Computed values

crystal & symmetry & case & method & remark & result \\
\hline
zinc-blende ZnSe & F-43m & Ag on Zn's site, in the growth that favours it most, with chemical potentials relative to the elements of -0.18 eV for Ag and -1.66 eV for Zn & r2SCAN with HSE06 band edges + a polaron self-interaction correction & not checked against measurements & ΔE$_{f}$(q = 0) with the Fermi energy at the VBM 0.77 eV \\
4H-silicon carbide & - & K$_\text{C}$ defect, Wyckoff site 2b, CN = 4 (Si), d$_{avg}$ = 1.88 Å, elemental reservoirs & DFT-HSE06 & not checked against measurements & ΔE$_{f}$(q = 0) with the Fermi energy at the VBM 12.71 eV; ΔE$_{f}$(q = -2) with the Fermi energy at the VBM 17.93 eV \\
zinc-blende gallium antimonide & F$\bar{4}$3m & Zr$_\text{Ga}$ defect, best-case growth conditions for incorporation, μ_Zr = -1.74 eV and μ_Ga = -0.29 eV with the elemental standard states as zero & r2SCAN+rVV10 with HSE06 band edges & an unsure finite-size correction; the defect may not keep this charge in a larger cell; not checked against measurements & ΔE$_{f}$(q = -2) with the Fermi energy at the VBM 4.71 eV \\
indium antimonide-I & - & O$_\text{Sb}$ defect, best-case growth conditions for incorporation, μ_O = -3.19 eV and μ_Sb = -0.41 eV with the elemental standard states as zero & r2SCAN+rVV10 with HSE06 band edges & an unsure finite-size correction; not checked against measurements & ΔE$_{f}$(q = -1) with the Fermi energy at the VBM 2.86 eV \\
cubic dysprosium oxide & - & Li$_\text{i}$ defect, dopant-favourable growth limit, μ_Li − μ_Li(elemental) = 0 eV & r2SCAN with HSE06 band edges & a lower state may be missing; the guest's 4f shell is frozen; not checked against measurements & ΔE$_{f}$(q = +1) with the Fermi energy at the VBM -3.70 eV; ΔE$_{f}$(q = -1) with the Fermi energy at the VBM 6.79 eV; ΔH$_{f}$ (E$_{F}$ = E$_{VBM}$ + E$_{g}$/2) -0.97 eV \\
alpha-quartz silica & P3$_{2}$21 & Na$_\text{Si}$ defect, best-case growth conditions for incorporation, μ_Na = -2.66 eV and μ_Si = -6.86 eV with the elemental standard states as zero & r2SCAN with HSE06 band edges & not converged with the cell's size; not checked against measurements & ΔE$_{f}$(q = +2) with the Fermi energy at the VBM 3.91 eV; ΔE$_{f}$(q = +1) with the Fermi energy at the VBM 4.40 eV; ΔE$_{f}$(q = 0) with the Fermi energy at the VBM 7.05 eV; ΔE$_{f}$(q = -1) with the Fermi energy at the VBM 10.09 eV \\
rhombohedral BaTiO3 & R3m & C on O's site, in the growth that favours it most, with chemical potentials relative to the elements of 0 eV for C and -4.56 eV for O & r2SCAN with HSE06 band edges & not checked against measurements & ΔE$_{f}$(q = -2) with the Fermi energy at the VBM 8.47 eV \\
GaAl$_{3}$P$_{4}$ & P$\bar{4}$3m & Mo$_\text{Al}$ defect, ordered phase of the alloy, optimal growth conditions for incorporation, chemical potentials of -1.16 eV (Mo) and -1.24 eV (Al) relative to their elemental references & r2SCAN with HSE06 band edges & an unsure finite-size correction; not checked against measurements & ΔE$_{f}$(q = +3) with the Fermi energy at the VBM 2.16 eV \\
α-alumina & - & N$_\text{O}$ defect, best-case growth conditions for incorporation, μ_N = -1.03 eV and μ_O = -4.03 eV with the elemental standard states as zero & r2SCAN with HSE06 band edges & not checked against measurements & ΔE$_{f}$(q = +2) with the Fermi energy at the VBM 0.27 eV; ΔE$_{f}$(q = +1) with the Fermi energy at the VBM 1.20 eV; ΔE$_{f}$(q = 0) with the Fermi energy at the VBM 2.60 eV; ΔE$_{f}$(q = -1) with the Fermi energy at the VBM 5.75 eV; ΔH$_{f}$ (E$_{F}$ = E$_{VBM}$ + E$_{g}$/2) 1.69 eV \\
GaAl$_{7}$N$_{8}$ & Cm & Ta$_\text{i}$ defect, ordered alloy, elemental reference states for all atomic chemical potentials & DFT-HSE06 & a lower state may be missing; the guest may have taken a host atom's site; a hybrid suits this metal reservoir poorly; not checked against measurements & ΔE$_{f}$(q = +4) with the Fermi energy at the VBM -0.21 eV \\
alpha-germanium telluride & R3m & Cu$_\text{i}$ defect, dopant-favourable growth limit, μ_Cu − μ_Cu(elemental) = -0.2 eV & r2SCAN+rVV10 with HSE06 band edges & a lower state may be missing; not checked against measurements & ΔE$_{f}$(q = +1) with the Fermi energy at the VBM 0.94 eV; ΔE$_{f}$(q = -1) with the Fermi energy at the VBM 2.71 eV; ΔH$_{f}$ (E$_{F}$ = E$_{VBM}$ + E$_{g}$/2) 1.30 eV \\
zinc-blende InP & F-43m & vanadium (V, which isn't a vacancy) on In's site, in the growth that favours it most, with chemical potentials relative to the elements of -1.57 eV for V and -0.46 eV for In & r2SCAN+rVV10 with HSE06 band edges & the defect may not keep this charge in a larger cell; not checked against measurements & ΔE$_{f}$(q = +2) with the Fermi energy at the VBM 1.52 eV \\
rutile (titanium dioxide) & - & P$_\text{i}$ defect, dopant-favourable growth limit, μ_P − μ_P(elemental) = 0 eV & r2SCAN with HSE06 band edges & a lower state may be missing; an unsure finite-size correction; not checked against measurements & ΔE$_{f}$(q = +5) with the Fermi energy at the VBM -13.38 eV; ΔH$_{f}$ (E$_{F}$ = E$_{VBM}$ + E$_{g}$/2) -4.94 eV \\
zinc-blende GeSi & - & Pb$_\text{Si}$ defect, best-case growth conditions for incorporation, μ_Pb = 0 eV and μ_Si = 0 eV with the elemental standard states as zero & r2SCAN with HSE06 band edges & not checked against measurements & ΔE$_{f}$(q = 0) with the Fermi energy at the VBM 1.06 eV; ΔH$_{f}$ (E$_{F}$ = E$_{VBM}$ + E$_{g}$/2) 1.06 eV \\
w-indium nitride & - & P$_\text{N}$ defect, at chemical potentials of -1.29 eV (P) and -0.2 eV (N) with respect to the elemental reference phases & r2SCAN with HSE06 band edges & an unsure finite-size correction; the defect may not keep this charge in a larger cell; not checked against measurements & ΔE$_{f}$(q = +1) with the Fermi energy at the VBM 1.82 eV \\
diamond-cubic Ge & Fd-3m & interstitial Pd, in the growth that favours it most, with chemical potentials relative to the elements of -0.84 eV for Pd & r2SCAN with HSE06 band edges & an unsure finite-size correction; a lower state may be missing; the defect may not keep this charge in a larger cell; not checked against measurements & ΔE$_{f}$(q = +2) with the Fermi energy at the VBM 2.27 eV; ΔE$_{f}$(q = +1) with the Fermi energy at the VBM 2.15 eV \\